Calculated properties

| Crystal | Space group | Case | Functional | Remark | Result |
|---|---|---|---|---|---|
| gaseous RuO2F | - | name: fluorodioxoruthenium | CCSD(T)//ωB97X-D3(BJ) | not checked against measurements; this method's vertical and adiabatic electronic energies are in an impossible order, so at least one is poor | ionization energy without geometry relaxation 10.86 eV |
| NH₂/OH/NH-terminated a-Si₂N₂O (1.7, 3.4 and 3.4 groups/nm², respectively) | - | etch step (*NH)(*O)SiF2 + HF(g) → (*NH)SiF3 + *OH (HF breaking the Si-O back bond, with a neighbouring group of the surface as the proton's relay; once the site has reacted with 1 HF), Si with initial-state bonds to F at 1.58 and 1.60 Å, to O at 1.62 Å and to N at 1.68 Å, 1.62 Å bond cleaving, in a 1.18 nm² cell | r²SCAN+rVV10 | one patch of a glass that a learned potential made; one site of one small amorphous model; the surface is metastable, as it has a lower form | slab valence band maximum (VBM) including surface states, relative to vacuum, before reaction -5.50 eV; pre-reaction lowest unoccupied energy level of the slab with respect to vacuum -1.10 eV |
| anatase TiO₂ | - | Cuᵢ, lowest-energy state along the hop path | HSE06 hybrid DFT | not checked against measurements | lowest principal value of the elastic dipole tensor for q = +1, EF = E_VBM (positive = expansive) 7.4 eV; middle principal elastic dipole moment at charge +1, Fermi level at VBM (sign convention: positive expands the crystal) 9.2 eV; maximum eigenvalue of the elastic dipole tensor Pij for q = +1 and EF = E_VBM (positive = expansive) 9.2 eV |
| ABC-type thermal ALD of Ru on Ru(0001) (A = RuH₂(PF₃)₄, B = O₂, C = CH₃OH) | - | doses: 10 Pa for 2 s then 100 Pa for 10 s then 100 Pa for 10 s, with 5 s purges | a mean-field microkinetic model on optB88-vdW//rev-vdW-DF2 (worse than guessing on published processes) | this model missed its lab check; no growth of Ru, with solid RuO2 favoured; that may be false, as this functional puts deposition too far uphill; a gap in growth may be false, as a full layer can jam in the model | net per-cycle Ru growth at 300 °C 0.00 atoms/nm²; net per-cycle Ru growth at 400 °C 0.00 atoms/nm² |
| crystalline silicon (Fd-3m) with 3.9×10²⁰ cm⁻³ of sulfur impurities occupying 0.781% of the lattice sites | - | periodic dopants in charge state q = 0, undoped lattice parameters from r2SCAN, w/o SOC | HSE06 on r²SCAN geometries | not checked against measurements; its carriers are neither clearly free nor bound | calculated mean in-gap impurity-band position ⟨EIB⟩ − E_VBM 0.93 eV; calculated low-energy edge of the impurity band in the forbidden gap, measured from the VB top 0.63 eV; calculated high-energy edge of the impurity band in the forbidden gap, measured from the top of the valence band 1.01 eV; occupied fraction of the impurity-derived gap states 97 %; S-projected weight of the in-gap impurity band 13 %; fraction of the in-gap impurity band localized on the nearest neighbors of S 33 % |
| WO₃ | P2₁/c, No. 14 | Niᵢ | DD-RSH-CAM | - | nearest-neighbour Ni–O distance, charge state +4 2.11 Å; nearest-neighbour Ni–O distance, charge state +3 1.79 Å; nearest-neighbour Ni–O distance, charge state +2 2.06 Å; nearest-neighbour Ni–O distance, charge state 0 2.05 Å |
| clean Au(100) surface after uptake of 3.0 Cl atoms/nm² | - | 1.34 nm² slab cell | r²SCAN+rVV10 | from a provisional projection | pre-modification mean ICOHP of the Au-Au back bonds that survive, at surface Au that becomes bonded to 1 added Cl -0.71 eV; avg. ICOHP (Au–Au back bonds, intact), after modification, surface Au bound to 1 added Cl -0.63 eV |
| CH₂C(O)CCO on O/Ir(211) at an O precoverage of 3.7 atoms/nm² | - | slab cell with a surface area of 1.09 nm² | rev-vdW-DF2 | - | shortest C–Ir bond length between adsorbate and surface 2.06 Å; shortest O–Ir bond length between adsorbate and surface 2.04 Å; carbon–hydrogen bond length in the adsorbate 1.09 Å; d_max(C-C) within the adsorbate 1.50 Å; r_max(C–O), adsorbate-internal bonds 1.32 Å |
| zirconium-doped cubic-phase SrTiO₃ (Pm-3m) (Zr on 3.7% of Ti sites, 6.2×10²⁰ Zr atoms per cm³) | - | periodic dopants in charge state q = 0, undoped lattice parameters from r2SCAN, w/o SOC | TASK on r²SCAN geometries | not checked against measurements; forms that distort the whole host were lower | free-carrier-to-dopant ratio n_free/N_dop (carriers in host bands) 0.00 |
| Si(100)-(2×1), with one I on each dimer atom | - | etch step (*Si)2(*SiI)SiI + MeOH(g) → (*Si)2(*SiI)Si(OCH3) + HI(g) (MeOH replacing I), 1.18 nm² cell | HSE06-D3(BJ)//r²SCAN+rVV10 with a ωB97M-V cluster correction | r2SCAN+rVV10 missed its lab check on barriers; includes the strain of a crowded layer | reaction barrier measured from the adsorbed initial state 1.67 eV; energy of the transition state with respect to the infinitely separated reactants 1.44 eV; overall Ea (max. rise from any state to a later one, incl. desorption) 1.67 eV |
| MoBr₂ adsorbed on Si-terminated Mo₃Si(110) with 17.7 × 10¹⁴ atoms/cm² of predeposited Si | - | slab cell with a surface area of 1.35 nm² | r²SCAN+rVV10//rev-vdW-DF2 | the same calculation in rev-vdW-DF2 missed its lab check on clean surfaces; the surface itself rearranges; the search may have missed a lower arrangement of the layer | formation energy referenced to solid Mo and gas-phase HBr and H₂ -2.54 eV; adsorption energy difference from the bare surface (positive if weaker) 0.01 eV |
| α-cristobalite SiO2(101) with 4.9 single silanols per nm² | - | band of the Si-O stretch of OH bonded to Si (mixed with the motion of the slab's own bonds; 3 modes per cell) at the reacting site after the step Mo(CO)6 → Mo(CO)5* + CO, 1.6 nm² cell | rev-vdW-DF2 | not checked against measurements; the product may have lower forms | integrated IR absorption intensity per cell, polarised along the surface normal 150 km/mol |
| amorphous Ga-Zn-O with Ga:Zn = 1:2 | - | Zn atom (neighbours O at 1.96, 1.99, 2.04 and 2.17 Å; nearest metal Zn at 3.00 Å; 2.27 Å from the defect) at interstitial H (charge +1; as a hydroxyl; nearest metals Zn at 2.3 Å, Zn at 2.5 Å, Ga at 2.6 Å, Zn at 2.8 Å and Zn at 2.9 Å) | LAK on r²SCAN geometries | such values missed their lab check; a learned potential made the glass | C_Q(⁶⁷Zn) 23.8 MHz; η (EFG) 0.40 |
| gas-phase dissociative ionization e⁻ + AlMe2(hmds) → AlMe(hmds)⁺ (rearranged) + CH3 + 2 e⁻ | - | hmds: bis(trimethylsilyl)amido | r²SCAN-D4//ωB97X-D3(BJ) | not checked against measurements | thermodynamic threshold energy at 0 K 8.69 eV |
| ZrB2 | P6/mmm | AlB2-type structure, in tension along [0001], other stresses relaxed | RPBE | - | true stress at 1% elongation 3.65 GPa; true stress at 2.5% elongation 8.89 GPa; true stress at 5% elongation 16.9 GPa; true stress at 7.5% elongation 23.9 GPa; true stress at 10% elongation 29.9 GPa; true stress at 12.5% elongation 34.9 GPa |
| reaction Ni(CH2CHCH2)Cp(g) + (CH3)2NNH2(g) → Ni(s) + 8/3 CH3CHCH2(g) + 2 HCN(g) | - | - | r²SCAN+rVV10//rev-vdW-DF2 | this method missed its lab check, putting depositions too far uphill | ΔE_rxn (electronic) 0.96 eV; free energy change of the reaction at 200 °C, 1 bar of each gas -1.57 eV; free energy change of the reaction at 300 °C, 1 bar of each gas -2.05 eV; free energy change of the reaction at 400 °C, 1 bar of each gas -2.52 eV |
| Rh(CO) on the (100) surface of rhodium | - | - | RPBE//rev-vdW-DF2 | the same calculation in rev-vdW-DF2 missed its lab check | formation energy referenced to solid Rh and gas-phase CH₄, H₂O and H₂ 1.91 eV |
| H₂PO₄⁻-mediated Si–N bond breaking in the Si(NH₂)F₂-NHSiH₃ cluster model of silicon nitride in water | - | microsolvated by 3 extra waters, 1 mol/L etchant, associative route | ωB97M-V/C-PCM//B3LYP-D4 | this method missed its lab check | Gibbs free energy of the reactant complex relative to the separated reactants at 25 °C 19.3 kJ mol⁻¹; G(TS1) − G(separated reactants) for Si–O bond formation with H transfer at 25 °C 31.3 kJ mol⁻¹; Gibbs energy change from the separated reactants to the first intermediate (adduct) at 25 °C -35.4 kJ mol⁻¹; Gibbs free energy of TS2 (Si–O bond formation) relative to the separated reactants at 25 °C 0.6 kJ mol⁻¹; free energy of intermediate 2 (an adduct) with respect to the isolated reactants at 25 °C -16.4 kJ mol⁻¹; relative Gibbs energy of the third transition state (hydrogen transfer, 25 °C, separated reactants = 0) 2.7 kJ mol⁻¹ |
| GeSe₂ (amorphous) | - | reaction Ge-Se + H2S → Ge-SH + H-Se of one molecule with one Ge-Se bond, for the bond with the lowest-lying transition state identified | rev-vdW-DF2 on r²SCAN+rVV10 geometries | barely checked against measurements; a learned potential made the glass; probably about 0.2 eV too low, to judge by coupled cluster on molecules; the attacked bond doesn't fully break | activation energy Ea from the lowest-energy pre-reaction state at the bond 0.57 eV |
| gas-phase addition pathway from VOCl₃ + HI to V(OH)Cl₃I | - | - | ωB97X-D3(BJ) | - | Hirshfeld partial charge on V in the reaction product 0.34 e |
| baddeleyite-type HfO₂ | - | nearest-neighbor v_O–Nb_Hf pair, charge -2, spin 1/2, on the O site with 4 Hf at a mean 2.20 Å, about C1 symmetry, nucleus: O with 3 Hf at 2.03 to 2.15 Å, 3.5 Å from the atom with the most spin | PBEsol on HSE06 geometries | - | ¹⁷O Fermi contact term -7.43 MHz; anisotropic part b of the ¹⁷O hyperfine interaction (A∥ = a_iso + 2b) -3.35 MHz; ¹⁷O quadrupolar coupling constant CQ 0.70 MHz; net spin within the atom's Voronoi cell 0.033 electrons |
| AlN | P6₃mc, No. 186 | ordered alloy formed by replacing 1 out of every 8 N atoms with Te, hexagonal wurtzite, P3m1-symmetric Al₈N₇Te cell with no net charge, stretched along [0001], free of lateral and shear stress | r2SCAN meta-GGA | the structure may change to another form before the highest stress | magnetic moment per 16-atom cell at 9.4% tensile strain 1 Bohr magnetons; magnetic moment per 16-atom cell at 10% tensile strain 1 Bohr magnetons; magnetic moment per 16-atom cell at 12.5% tensile strain 1 Bohr magnetons; magnetic moment per 16-atom cell at 15% tensile strain 1 Bohr magnetons; magnetic moment per 16-atom cell at 17.5% tensile strain 1 Bohr magnetons; magnetic moment per 16-atom cell at 19% tensile strain 1 Bohr magnetons |
| Ca and Zr co-doped wurtzite GaN (16.7% and 16.7% of cation sites, respectively) | - | (0001) thin film, in-plane biaxial strain +2%, one Ga₃₂Ca₈Zr₈N₄₈ quasirandom supercell, homogeneous ferroelectric switching along the path through the planar h-BN-like configuration | r²SCAN+rVV10 | - | average anion displacement relative to the cations 1.074 Å; effective charge of an anion over its travel -3.14 e |
| stibnite Sb₂S₃ | - | Asᵢ, using elemental reference phases for the atomic chemical potentials | HSE06 hybrid DFT | a lower state may be missing; an unsure finite-size correction; not checked against measurements | formation energy (charge +5, Fermi level at VBM) -1.65 eV |
| MgO | - | nearest-neighbor B_Mg–B_Mg pair, charge +2, atom: Mg with 6 O at 2.00 to 2.19 Å and 1 B at 2.41 Å, 2.4 Å from the defect | r2SCAN meta-GGA | - | ground-state Bader charge of Mg 1.66 e; Bader charge difference Δq of Mg (defective minus pristine crystal) -0.01 e |
| Ni(CH₂CHCH₂)₂* on Si-terminated NiSi₂(111) precovered by N(CH₃)₂* at 2.6 nm⁻² | - | slab cell with a surface area of 1.15 nm² | r²SCAN+rVV10//rev-vdW-DF2 | the same calculation in rev-vdW-DF2 missed its lab check on clean surfaces | binding energy to the surface (negative if bound) -2.36 eV; adsorption energy difference from the bare surface (positive if weaker) 0.82 eV |
| RuTi | Pm3̄m, No. 221 | Rh diffusion by exchange with a vacancy, substitutional on the Ru site, paired with V_Ru | PBEsol on r²SCAN geometries | the same calculation in r2SCAN missed its lab check; an upper bound | extrinsic diffusion activation energy (fixed vacancy concentration) 4.11 eV |
| Ta/Al(111) (single adatom, 3% biaxial tensile strain) | - | - | transition-state theory on r²SCAN+rVV10 | not checked against measurements; the prefactor is assumed, and may be tenfold off; only a scale, as the barrier is under 3 kT | per-path rate constant for adatom exchange with a surface atom at 400 °C 1e+12 s⁻¹ |
| amorphous In-Ga-O with In:Ga = 1:5 | - | O atom (bonded to 1 In and 2 Ga; 3.97 Å from the defect) at an O vacancy holding one H (charge -1; as H on metal; the missing O was bonded to 3 Ga; nearest metals Ga at 2.0 Å, Ga at 2.2 Å, Ga at 2.2 Å, Ga at 3.4 Å and In at 3.5 Å) | r2SCAN meta-GGA | such values missed their lab check; a learned potential made the glass; it may ionize in a larger cell; metals trap two of the electrons, and in HSE06 such forms are almost never as stable as charge +1 | ¹⁷O QCC (C_Q) 4.81 MHz; η (EFG) 0.23 |
| In on Al's site near the interface of Al2O3 on As-terminated In0.5Ga0.5As(001) | - | 0.2 Å into the amorphous Al2O3 from interface 1, the upper As-terminated (001) face of In0.5Ga0.5As against Al2O3, at a site bonded to 1 As + 4 O | HSE06 hybrid DFT | one site in one model; the glass itself may hold the carrier; includes a wider rearrangement of the stack; not converged with the cell's size; this method missed its lab check | (0/-1) charge transition level above the VBM of In₀.₅Ga₀.₅As 0.43 eV; trap depth below the In₀.₅Ga₀.₅As conduction band edge, 0/-1 transition 0.09 eV; trap energy ET − EV for the 0/-1 transition, with respect to the a-Al₂O₃ valence band 4.49 eV; depth of the (0/-1) defect level below the conduction band edge of amorphous Al₂O₃ 0.94 eV |
| amorphous In-Ga-Zn-O (In:Ga:Zn = 5:1:6) | - | In atom (bonded to 6 O; 3.83 Å from the defect) at interstitial H (charge -1; as H on metal; nearest metals Zn at 1.7 Å, In at 1.9 Å, Zn at 2.2 Å, Zn at 3.3 Å and In at 3.5 Å) | HSE06 on r²SCAN geometries | such values missed their lab check, which had only other elements; a learned potential made the glass; usually not the lowest form at this charge | ¹¹⁵In C_Q -215 MHz |
| surface reaction CH₃OH* → CH₃* + OH* on Mo(110) precovered with 2.3 (EtCp)/nm² | - | slab cell with a surface area of 1.75 nm² | RPBE//rev-vdW-DF2 | not checked against measurements | surface reaction energy ΔE, each adsorbate in its own cell -0.93 eV |